According to HSE, CaGe2AsP (space group P2/m) (remark: doubtful: it includes the strain energy of another functional's geometry) has a CaGe2P2–CaGe2As2 mixing energy (R-3m endmembers as reference) of 4.697 meV/atom.
At the HSE level, As3 Ca2 Ge4 P1 (space group #6) (remark: doubtful: it includes the strain energy of another functional's geometry) shows a CaGe2P2–CaGe2As2 mixing energy (R-3m endmembers as reference) of 3.046 meV/atom.